First-principles data

Ag₁₆Cu₈SbP₇S₃₂ (I-4) / r2SCANh / cell volume per atom 20.3 A^3/atom
MgPd₆Pb(101) surface (P4/mmm) / RPA, on RPBE's structures / ΔE_H* (RPA) -0.67 eV / CO adsorption energy E_ads calculated within the random-phase approximation (RPA) -1.49 eV / RPA adsorption energy of H relative to that of CO 0.82 eV